{"formula": "amorphous InGaZnO4 of low density (4.75 g/cm³)", "case": "O atom (neighbours Zn at 1.84 Å (which has 3 O), Zn at 1.85 Å (4 O), Zn at 1.96 Å (4 O)), defect-free, quenched sample 6, 1 eV broadening, energy scale calibrated to ZnO's measured peak", "xc": "LAK with a full core hole on r²SCAN geometries", "remark": "such values missed their lab check; a learned potential made the glass", "onset of the O K-edge absorption (where the cross-section reaches 0.25 Mb) [eV]": 531.45, "centroid of the O K-edge absorption (over 528 to 548 eV) [eV]": 538.59, "peak energy of the O K-edge absorption (1st of 2 peaks) [eV]": 533.5, "peak energy of the O K-edge absorption (2nd of 2 peaks) [eV]": 539.1}
{"formula": "amorphous Ga-Zn-O with Ga:Zn = 1:2", "case": "O atom (neighbours Zn at 1.96 Å (which has 4 O), Zn at 2.00 Å (4 O), Zn at 2.01 Å (4 O), Zn at 2.03 Å (5 O)), defect-free quenched configuration #7, spectral broadening 1 eV, measured ZnO peak used as the energy calibration standard", "xc": "LAK with a full core hole on r²SCAN geometries", "remark": "such values missed their lab check; a learned potential made the glass", "onset of the O K-edge absorption (where the cross-section reaches 0.25 Mb) [eV]": 531.67, "centroid of the O K-edge absorption (over 528 to 548 eV) [eV]": 538.60, "peak energy of the O K-edge absorption (1st of 4 peaks) [eV]": 533.6, "peak energy of the O K-edge absorption (2nd of 4 peaks) [eV]": 535.6, "peak energy of the O K-edge absorption (3rd of 4 peaks) [eV]": 540.0, "peak energy of the O K-edge absorption (4th of 4 peaks) [eV]": 542.6}
{"formula": "amorphous In-Zn-O with In:Zn = 2:1", "case": "O atom (neighbours Zn at 1.91 Å (which has 4 O), In at 2.08 Å (6 O), In at 2.12 Å (5 O)), defect-free quenched configuration #1, spectral broadening 1 eV, measured ZnO peak used as the energy calibration standard", "xc": "r²SCAN with a full core hole", "remark": "such values missed their lab check; a learned potential made the glass", "onset of the O K-edge absorption (where the cross-section reaches 0.25 Mb) [eV]": 531.48, "centroid of the O K-edge absorption (over 528 to 548 eV) [eV]": 538.12, "peak energy of the O K-edge absorption (1st of 3 peaks) [eV]": 534.2, "peak energy of the O K-edge absorption (2nd of 3 peaks) [eV]": 538.5, "peak energy of the O K-edge absorption (3rd of 3 peaks) [eV]": 543.6}
{"formula": "amorphous indium gallium zinc oxide with an atomic ratio of In:Ga:Zn = 4:1:1", "case": "O atom (of a hydroxyl; neighbours In at 2.09 Å (which has 6 O), In at 2.19 Å (5 O); H at 0.976 Å; 0.98 Å from the defect) at interstitial H (charge +1; as a hydroxyl; nearest metals Zn at 2.5 Å, In at 2.6 Å, In at 2.6 Å, In at 3.3 Å and Zn at 3.4 Å), broadening width 1 eV, energies corrected to reproduce the experimental peak in ZnO", "xc": "r²SCAN with a full core hole", "remark": "such values missed their lab check; a learned potential made the glass", "onset of the O K-edge absorption (where the cross-section reaches 0.25 Mb) [eV]": 533.23, "centroid of the O K-edge absorption (over 528 to 548 eV) [eV]": 539.21, "peak energy of the O K-edge absorption (1st of 2 peaks) [eV]": 535.9, "peak energy of the O K-edge absorption (2nd of 2 peaks) [eV]": 538.7}
{"formula": "amorphous Ga-Zn oxide (Ga:Zn = 5:1)", "case": "O atom (neighbours Ga at 1.77 Å (which has 4 O), Ga at 1.79 Å (4 O); 2.09 Å from the defect) at an O vacancy (charge +2; the missing O was bonded to 3 Ga; nearest metals Ga at 1.6 Å, Ga at 2.2 Å, Ga at 2.6 Å, Ga at 3.3 Å and Ga at 3.4 Å), 1 eV broadening, energy scale calibrated to ZnO's measured peak", "xc": "r²SCAN with a full core hole", "remark": "such values missed their lab check; a learned potential made the glass; includes a lasting rearrangement of the glass", "onset of the O K-edge absorption (where the cross-section reaches 0.25 Mb) [eV]": 531.54, "centroid of the O K-edge absorption (over 528 to 548 eV) [eV]": 538.32, "peak energy of the O K-edge absorption (the only peak) [eV]": 534.2}
{"formula": "amorphous In-Ga-O with In:Ga = 1:2", "case": "O atom (of a hydroxyl; neighbours Ga at 1.85 Å (which has 4 O), In at 2.35 Å (6 O), In at 2.49 Å (6 O); H at 1.013 Å; 1.01 Å from the defect) at interstitial H (charge +1; as a hydroxyl; nearest metals Ga at 2.4 Å, In at 2.8 Å, Ga at 2.8 Å, In at 3.0 Å and Ga at 3.1 Å), broadening width 1 eV, energies corrected to reproduce the experimental peak in ZnO", "xc": "r²SCAN with half a core hole", "remark": "such values missed their lab check; a learned potential made the glass", "onset of the O K-edge absorption (where the cross-section reaches 0.25 Mb) [eV]": 533.38, "centroid of the O K-edge absorption (over 528 to 548 eV) [eV]": 540.17, "peak energy of the O K-edge absorption (1st of 3 peaks) [eV]": 535.6, "peak energy of the O K-edge absorption (2nd of 3 peaks) [eV]": 537.9, "peak energy of the O K-edge absorption (3rd of 3 peaks) [eV]": 540.9}
{"formula": "amorphous In-Ga oxide (In:Ga = 3:1)", "case": "O atom (of a hydroxyl; neighbours Ga at 1.94 Å (which has 4 O), In at 2.29 Å (5 O), In at 2.35 Å (6 O); H at 0.978 Å; 0.98 Å from the defect) at interstitial H (charge +1; as a hydroxyl; nearest metals Ga at 2.4 Å, In at 2.6 Å, In at 2.7 Å, In at 3.4 Å and In at 3.6 Å), 1 eV broadening, energy scale calibrated to ZnO's measured peak", "xc": "r²SCAN with a full core hole", "remark": "such values missed their lab check; a learned potential made the glass", "onset of the O K-edge absorption (where the cross-section reaches 0.25 Mb) [eV]": 534.31, "centroid of the O K-edge absorption (over 528 to 548 eV) [eV]": 539.24, "peak energy of the O K-edge absorption (1st of 3 peaks) [eV]": 536.3, "peak energy of the O K-edge absorption (2nd of 3 peaks) [eV]": 540.4, "peak energy of the O K-edge absorption (3rd of 3 peaks) [eV]": 543.5}
{"formula": "amorphous In-Ga-Zn oxide (In:Ga:Zn = 2:1:2)", "case": "O atom (neighbours In at 2.07 Å (which has 5 O), In at 2.08 Å (5 O), In at 2.09 Å (5 O)), defect-free, quenched sample 5, 1 eV broadening, energy scale calibrated to ZnO's measured peak", "xc": "LAK with a full core hole on r²SCAN geometries", "remark": "such values missed their lab check; a learned potential made the glass", "onset of the O K-edge absorption (where the cross-section reaches 0.25 Mb) [eV]": 531.26, "centroid of the O K-edge absorption (over 528 to 548 eV) [eV]": 538.73, "peak energy of the O K-edge absorption (1st of 4 peaks) [eV]": 532.7, "peak energy of the O K-edge absorption (2nd of 4 peaks) [eV]": 539.2, "peak energy of the O K-edge absorption (3rd of 4 peaks) [eV]": 542.2, "peak energy of the O K-edge absorption (4th of 4 peaks) [eV]": 546.1}
{"formula": "amorphous indium gallium zinc oxide with an atomic ratio of In:Ga:Zn = 3:2:1", "case": "O atom (of a hydroxyl; neighbours Zn at 1.97 Å (which has 5 O), Zn at 2.16 Å (4 O), In at 2.22 Å (6 O); H at 0.984 Å; 0.98 Å from the defect) at interstitial H (charge +1; as a hydroxyl; nearest metals Zn at 2.4 Å, In at 2.5 Å, Zn at 2.5 Å, Ga at 2.6 Å and Zn at 2.7 Å), broadening width 1 eV, energies corrected to reproduce the experimental peak in ZnO", "xc": "r²SCAN with a full core hole", "remark": "such values missed their lab check; a learned potential made the glass", "onset of the O K-edge absorption (where the cross-section reaches 0.25 Mb) [eV]": 533.74, "centroid of the O K-edge absorption (over 528 to 548 eV) [eV]": 539.38, "peak energy of the O K-edge absorption (the only peak) [eV]": 537.8}
{"formula": "amorphous indium gallium zinc oxide with an atomic ratio of In:Ga:Zn = 2:1:1", "case": "O atom (neighbours In at 2.04 Å (which has 4 O), In at 2.12 Å (5 O), In at 2.21 Å (6 O), In at 2.35 Å (6 O)), defect-free quenched configuration #6, spectral broadening 1 eV, measured ZnO peak used as the energy calibration standard", "xc": "LAK with a full core hole on r²SCAN geometries", "remark": "such values missed their lab check; a learned potential made the glass", "onset of the O K-edge absorption (where the cross-section reaches 0.25 Mb) [eV]": 531.43, "centroid of the O K-edge absorption (over 528 to 548 eV) [eV]": 538.32, "peak energy of the O K-edge absorption (1st of 2 peaks) [eV]": 533.8, "peak energy of the O K-edge absorption (2nd of 2 peaks) [eV]": 537.7}
{"formula": "amorphous Ga-Zn-O with Ga:Zn = 1:5", "case": "O atom (neighbours Ga at 1.84 Å (which has 4 O), Zn at 1.94 Å (4 O), Zn at 2.08 Å (5 O), Zn at 2.32 Å (5 O)), defect-free quenched configuration #3, spectral broadening 1 eV, measured ZnO peak used as the energy calibration standard", "xc": "r²SCAN with half a core hole", "remark": "such values missed their lab check; a learned potential made the glass", "onset of the O K-edge absorption (where the cross-section reaches 0.25 Mb) [eV]": 531.95, "centroid of the O K-edge absorption (over 528 to 548 eV) [eV]": 538.79, "peak energy of the O K-edge absorption (1st of 2 peaks) [eV]": 534.5, "peak energy of the O K-edge absorption (2nd of 2 peaks) [eV]": 539.0}
{"formula": "glassy In2O3", "case": "O atom (of a hydroxyl; neighbours In at 2.23 Å (which has 5 O), In at 2.31 Å (5 O), In at 2.38 Å (5 O); H at 0.980 Å; 0.98 Å from the defect) at interstitial H (charge +1; as a hydroxyl; nearest metals In at 2.6 Å, In at 2.7 Å, In at 2.8 Å, In at 2.9 Å and In at 2.9 Å), broadening width 1 eV, energies corrected to reproduce the experimental peak in ZnO", "xc": "r²SCAN with a full core hole", "remark": "such values missed their lab check; a learned potential made the glass", "onset of the O K-edge absorption (where the cross-section reaches 0.25 Mb) [eV]": 533.18, "centroid of the O K-edge absorption (over 528 to 548 eV) [eV]": 539.18, "peak energy of the O K-edge absorption (1st of 2 peaks) [eV]": 536.7, "peak energy of the O K-edge absorption (2nd of 2 peaks) [eV]": 538.9}